With r²SCAN+rVV10 with HSE06 band edges, we obtain for MoTe2 on HgI2 a conduction band offset (MoTe2 relative to HgI2) of 0.133 eV.